DFT results

Ba2PtSn3 [Pmm2] by r2SCAN => resistivity times mean free path along worst axis 42.4 ×10⁻¹⁶ Ω m²
Ta6CN2 [P-31m] by r2SCAN => resistivity times mean free path along worst axis 20.6 ×10⁻¹⁶ Ω m²
ThTc2 [P63/mmc] by r2SCAN => resistivity times mean free path along worst axis 27.0 ×10⁻¹⁶ Ω m²
La5InSn2 [I4/mcm] by r2SCAN => resistivity times mean free path along worst axis 63.4 ×10⁻¹⁶ Ω m², spin polarisation of current 19 %